Calculations on the (10-10) surface of FePt5 (space group P-62m) (8.2 Å film) with r2SCAN yield a work function φ of 5.23 eV.

With vdW-DF3-opt1, we obtain for a neutral H interstitial in ScCoP (space group Pnma) (24-atom cell) an electronic DOS in a window of about ±0.4 eV centered on the Fermi energy of 0.650 states/eV per atom.

With DD-r2SCANH, we obtain for a neutral Bi monovacancy (VBi) in NiBiAsO$_5$ (space group P-1, no. 2) (periodic cell with 32 atoms) a calculated E$_{LUMO}$ − E$_{HOMO}$ of 1.637 eV, a total spin moment per cell of 5 Bohr magnetons and a largest single-site spin moment (m$_{max}$) of 1.727 Bohr magnetons.

With r2SCAN+SOC, we obtain for intermetallic AuZn$_5$ (space group P2$_1$/m, no. 11) an electronic DOS in a window of about ±0.4 eV centered on the Fermi energy of 0.242 states/eV per atom.